When a free-standing 0.68 nm thick (111) film of Pt in Fm-3m (3 atomic layers, with 7.5 Cl atoms/nm² adsorbed in an ordered layer on the top face, 300 K, current along [1-21]) is calculated with DFT (PBEsol) (remark: not checked against measurements; the adsorbed atoms are so close that they probably repel and overlap), the ballistic conductance per unit width G/W is 14.2 G₀/nm, the ballistic conductance per unit cross-sectional area is 1.63 ×10¹⁵ S/m², the bulk-normalized ballistic conductance per area is 0.751, the conductivity normalised by its bulk value at the same constant τ is 0.618 and the ballistic conductance relative to the clean film along the same crystal direction is 0.900.

When a free-standing 1.35 nm thick (100) film of HfN in Fm-3m (6 atomic layers, 300 K, current along [011]) is calculated with r2SCAN meta-GGA (remark: not checked against measurements), the ballistic conductance per unit width G/W is 15.7 G₀/nm, the ballistic conductance per unit cross-sectional area is 0.899 ×10¹⁵ S/m², the bulk-normalized ballistic conductance per area is 0.779 and the conductivity normalised by its bulk value at the same constant τ is 0.715.

We ran RPBE on rescaled r²SCAN geometries on an isolated 0.93 nm thick (010) slab of orthorhombic RhSi in Pnma, No. 62 (number of atomic layers: 6, T: 300 K, transport axis: [001]) (remark: not checked against measurements) and found that its ballistic conductance per unit width G/W is 2.27 G₀/nm, its ballistic conductance per unit cross-sectional area is 0.187 ×10¹⁵ S/m², its bulk-normalized ballistic conductance per area is 0.824 and its conductivity normalised by its bulk value at the same constant τ is 0.434.

We ran r2SCAN meta-GGA on an isolated 1.25 nm thick (110) slab of cubic Al2Pt in Fm-3m, No. 225 (number of atomic layers: 6, T: 300 K, transport axis: [001]) (remark: not checked against measurements) and found that its ballistic conductance per unit width G/W is 12.4 G₀/nm, its ballistic conductance per unit cross-sectional area is 0.767 ×10¹⁵ S/m², its bulk-normalized ballistic conductance per area is 0.833 and its conductivity normalised by its bulk value at the same constant τ is 0.649.

We ran PBEsol on rescaled r²SCAN geometries on an isolated 1.44 nm thick (110) slab of cubic RuSi in Pm-3m, No. 221 (number of atomic layers: 7, T: 300 K, transport axis: [1-10]) (remark: not checked against measurements) and found that its ballistic conductance per unit width G/W is 8.69 G₀/nm, its ballistic conductance per unit cross-sectional area is 0.467 ×10¹⁵ S/m², its bulk-normalized ballistic conductance per area is 1.04 and its conductivity normalised by its bulk value at the same constant τ is 0.753.

We ran PBEsol + non-self-consistent spin-orbit coupling on rescaled r²SCAN geometries on an isolated 1.09 nm thick (112) slab of tetragonal NbP in I41md, No. 109 (10 atomic layers thick, different top and bottom surfaces, ordered adsorption of Cl (3.4 atoms/nm²) on the Nb-terminated top only, conduction along [11-1] at 300 K) (remark: not checked against measurements; functionals differ widely on its moments) and found that its ballistic conductance per unit width G/W is 2.72 G₀/nm, its ballistic conductance per unit cross-sectional area is 0.194 ×10¹⁵ S/m², its bulk-normalized ballistic conductance per area is 5.51, its conductivity normalised by its bulk value at the same constant τ is 3.44 and its ballistic conductance relative to the clean film along the same crystal direction is 1.17.

When an isolated 3.96 nm thick (010) slab of orthorhombic ZrSi2 in Cmcm, No. 63 (26 atomic layers thick, terminated on each side by Si 2.14 Å above the next Zr plane before relaxation, current in the [001] direction at 300 K) is calculated with PBEsol on rescaled r²SCAN geometries (remark: not checked against measurements), the ballistic conductance per unit width G/W is 19.8 G₀/nm, the ballistic conductance per unit cross-sectional area is 0.389 ×10¹⁵ S/m², the bulk-normalized ballistic conductance per area is 1.03 and the conductivity normalised by its bulk value at the same constant τ is 0.902.

When an isolated 1.24 nm thick (111) slab of orthorhombic TiSi2 in Fddd, No. 70 (axes labelled so that a is shortest and c longest, 20-layer slab, both surfaces Si-terminated, cut plane 0.28 Å above the next Si layer, 4.4 N atoms/nm² in an ordered overlayer on the upper surface, T = 300 K, transport along [1-10]) is calculated with PBEsol on rescaled r²SCAN geometries (remark: not checked against measurements), the ballistic conductance per unit width at E − EF = -0.2 eV is 6.94 G₀/nm, the ballistic conductance per unit width at E − EF = -0.1 eV is 6.88 G₀/nm, the ballistic conductance per unit width at E − EF = +0.1 eV is 6.18 G₀/nm and the ballistic conductance per unit width at E − EF = +0.2 eV is 6.16 G₀/nm.

When a free-standing 0.69 nm thick (100) film of NbAs in I41md (4 atomic layers, with 2.4 O atoms/nm² adsorbed in an ordered layer on the top face, 300 K, current along [010]) is calculated with RPBE on rescaled r²SCAN geometries (remark: not checked against measurements; a slightly lower magnetic state may exist), the ballistic conductance per unit width at E − EF = -0.2 eV is 3.60 G₀/nm, the ballistic conductance per unit width at E − EF = -0.1 eV is 3.16 G₀/nm, the ballistic conductance per unit width at E − EF = +0.1 eV is 1.78 G₀/nm and the ballistic conductance per unit width at E − EF = +0.2 eV is 2.62 G₀/nm.

When an isolated 3.95 nm thick (110) slab of cubic Ir in Fm-3m, No. 225 (number of atomic layers: 29, T: 300 K, transport axis: [1-10]) is calculated with PBEsol + non-self-consistent spin-orbit coupling on rescaled r²SCAN geometries (remark: not checked against measurements; a lower magnetic state may have been missed), the ballistic conductance per unit width G/W is 72.1 G₀/nm, the ballistic conductance per unit cross-sectional area is 1.42 ×10¹⁵ S/m², the bulk-normalized ballistic conductance per area is 0.732 and the conductivity normalised by its bulk value at the same constant τ is 0.596.

We ran PBEsol on rescaled r²SCAN geometries on an isolated 0.21 nm thick (110) slab of cubic OsSi in Pm-3m, No. 221 (1-atomic-layer slab, [001] transport direction, 300 K) (remark: not checked against measurements) and found that its ballistic conductance per unit width at E − EF = -0.2 eV is 4.73 G₀/nm, its ballistic conductance per unit width at E − EF = -0.1 eV is 4.85 G₀/nm, its ballistic conductance per unit width at E − EF = +0.1 eV is 4.54 G₀/nm and its ballistic conductance per unit width at E − EF = +0.2 eV is 4.42 G₀/nm.

When an isolated 0.7 nm thick (112) slab of tetragonal HfAl3 in I4/mmm, No. 139 (D0₂₂ structure, 3 atomic layers, 300 K, current along [1-10]) is calculated with RPBE on rescaled r²SCAN geometries (remark: not checked against measurements), the ballistic conductance per unit width G/W is 4.71 G₀/nm, the ballistic conductance per unit cross-sectional area is 0.511 ×10¹⁵ S/m², the bulk-normalized ballistic conductance per area is 1.13 and the conductivity normalised by its bulk value at the same constant τ is 0.533.

We ran RPBE on rescaled r²SCAN geometries on a free-standing 1.17 nm thick (10-10) film of Pt2Al3 in P-3m1 (10 atomic layers, both faces Al-terminated, 300 K, current along [0001]) (remark: not checked against measurements) and found that its ballistic conductance per unit width G/W is 3.60 G₀/nm, its ballistic conductance per unit cross-sectional area is 0.236 ×10¹⁵ S/m², its bulk-normalized ballistic conductance per area is 0.731 and its conductivity normalised by its bulk value at the same constant τ is 0.583.

We ran PBEsol + non-self-consistent spin-orbit coupling on rescaled r²SCAN geometries on an isolated 1.07 nm thick (11-20) slab of hexagonal IrAl3 in P63/mmc, No. 194 (number of atomic layers: 5, T: 300 K, transport axis: [1-100]) (remark: not checked against measurements) and found that its ballistic conductance per unit width G/W is 4.60 G₀/nm, its ballistic conductance per unit cross-sectional area is 0.334 ×10¹⁵ S/m², its bulk-normalized ballistic conductance per area is 1.28 and its conductivity normalised by its bulk value at the same constant τ is 1.12.

We ran PBEsol + non-self-consistent spin-orbit coupling on rescaled r²SCAN geometries on an isolated 3.03 nm thick (0001) slab of hexagonal TaN in P-6m2, No. 187 (21 atomic layers, Ta-terminated on both sides, T = 300 K, transport along [1-100]) (remark: not checked against measurements; functionals differ widely on its moments) and found that its ballistic conductance per unit width at E − EF = -0.2 eV is 10.9 G₀/nm, its ballistic conductance per unit width at E − EF = -0.1 eV is 9.82 G₀/nm, its ballistic conductance per unit width at E − EF = +0.1 eV is 7.16 G₀/nm and its ballistic conductance per unit width at E − EF = +0.2 eV is 6.02 G₀/nm.

When an isolated 1.3 nm thick (110) slab of cubic ScAl3 in Pm-3m, No. 221 (9 atomic layers, Al-terminated on both sides, ordered Cl adlayer of 4.2 atoms/nm² on the top surface, T = 300 K, transport along [1-10]) is calculated with RPBE on rescaled r²SCAN geometries (remark: not checked against measurements), the ballistic conductance per unit width G/W is 8.13 G₀/nm, the ballistic conductance per unit cross-sectional area is 0.479 ×10¹⁵ S/m², the bulk-normalized ballistic conductance per area is 0.852, the conductivity normalised by its bulk value at the same constant τ is 0.516 and the ballistic conductance relative to the clean film along the same crystal direction is 1.10.